Calculated properties

r2SCAN+rVV10 predicts that Pa2CaSe6 (C2/m, no. 12) has a calculated spin-orbit-corrected direct band-gap energy of 1.49 eV.